InGaZnO4, PKA on the O sublattice, layered, Ga/Zn-ordered, axes b < a < c, PKA bonded to 1 Ga and 3 In, 182-atom supercell, 0 K, recoil along [-1 0.49 -0.37], 60° from the closest bond direction, impact parameter 0.8 Å to the Zn atom 3.7 Å ahead, single trajectory, recoil energy 20.6 eV by PBEsol on r2SCAN geometries (remark: not checked against measurements; may depend on the k-points and the cell's size) => stored energy of the relaxed damage 4.80 eV